With DFT (r2SCAN), we obtain for AlGaInP$_{3}$ [P3m1, no. 156] (+1% (0001) biaxial strain) a lowest optical phonon at the zone centre (negative if imaginary) of 59.19 cm⁻¹, a mean lattice thermal conductivity at 300 K of 35.34 W/(m K), a lattice thermal conductivity across the c axis at 300 K of 40.67 W/(m K), a lattice thermal conductivity along the c axis at 300 K of 24.67 W/(m K) and a mean lattice thermal conductivity at 300 K with a single isotope of each element of 35.91 W/(m K).
Calculations on Au$_{3}$Zn [Pm$\bar{3}$m, no. 221] with hybrid DFT (HSE06) yield a lowest optical phonon at the zone centre (negative if imaginary) of 67.58 cm⁻¹.
Calculations on MgTe$_{2}$Zn [I$\bar{4}$2d, no. 122] ((110) plane strained biaxially by +1%, remaining dimensions unchanged) with HSEsol+SOC yield a lowest optical phonon at the zone centre (negative if imaginary) of 57.42 cm⁻¹.
Calculations on SiTaTi [Cmcm, no. 63] with DFT (PBEsol) yield a lowest optical phonon at the zone centre (negative if imaginary) of 94.10 cm⁻¹.
Calculations on MgFeF6 [R-3] (+2.4% biaxial strain in the (0001) plane, other dimensions held) with DFT (PBEsol) yield a lowest optical phonon at the zone centre (negative if imaginary) of -164.2 cm⁻¹.
With SevenNet-0 (machine-learned potential), we obtain for ZrHfN2 [Pmma] a lowest optical phonon at the zone centre (negative if imaginary) of 111.3 cm⁻¹.
Calculations on AgF$_{6}$GaSn [P312, no. 149] (-3% (11$\bar{2}$0) biaxial strain) with DFT (r2SCAN) yield a lowest optical phonon at the zone centre (negative if imaginary) of -53.04 cm⁻¹, a mean electronic relative permittivity of 2.908 and a long-wavelength refractive index (mean over directions) of 1.705.
With DFT (r2SCAN), we obtain for Ca$_{2}$FP [Pmmn, no. 59] a lowest optical phonon at the zone centre (negative if imaginary) of 97.47 cm⁻¹.
With DFT (PBEsol), we obtain for LaTiNiAs2 [I-4m2] a lowest optical phonon at the zone centre (negative if imaginary) of 82.53 cm⁻¹.
Calculations on V2SbS [R3m] with MACE-MPA-0 (machine-learned potential) yield a lowest optical phonon at the zone centre (negative if imaginary) of 97.26 cm⁻¹.
Calculations on PtS$_{2}$Se$_{2}$Sn [C2/m, no. 12] with rVV10 yield a lowest optical phonon at the zone centre (negative if imaginary) of 78.35 cm⁻¹.
Calculations on Al$_{3}$Ga$_{3}$InP$_{4}$Sb$_{3}$ [Cm, no. 8] (-1.5% (001) biaxial strain) with SevenNet-0+D3(BJ) (machine-learned potential) yield a lowest optical phonon at the zone centre (negative if imaginary) of 30.45 cm⁻¹.